Crystal; Case; Theory; Remark; Core-level Ru 3d5/2 binding-energy shift (relative to Ru bonded to 10 C in gaseous Ru(EtCp)2, after adding the adsorbate-free surface's work function) [eV]; Initial-state part of the Ru 3d5/2 shift (relative to Ru bonded to 10 C in gaseous Ru(EtCp)2, after adding the adsorbate-free surface's work function) [eV]; Final-state (screening) part of the Ru 3d5/2 shift (relative to Ru bonded to 10 C in gaseous Ru(EtCp)2, after adding the adsorbate-free surface's work function) [eV]
Rh(111) (clean surface); Ru atom (bonded to H and 6 C, and to 3 Rh of the surface) of intact adsorbed Ru(EtCp)2, surface concentration Γ = 1.01 nm⁻²; r2SCAN ΔSCF on r2SCAN+rVV10 geometries; "not checked against measurements; partly dissociated, with a bond stretched by over 18%; less sure for a transition metal in a compound"; -0.68; 2.30; -2.98